{"compound": "BaSrTi2O6", "space_group": "P4/mmm", "system": "+0.75% uniaxial strain along [001]", "method": "DFT-PBE", "effective mass of electrons [m0]": 0.59}
{"compound": "AlBN2", "space_group": "Amm2", "system": "at p = 6 GPa", "method": "PBE+D3(BJ)", "calculated direct gap Eg,dir [eV]": 2.805}
{"compound": "PbZrO3", "space_group": "P4mm", "method": "HSE06@PBE", "calculated direct gap Eg,dir [eV]": 3.742}
{"compound": "FePdPt2", "space_group": "Pmmm", "method": "LDA (VWN)", "density of states within about 0.4 eV of the Fermi energy [states/eV per atom]": 1.050, "largest on-site spin moment [μ_B]": 3.186}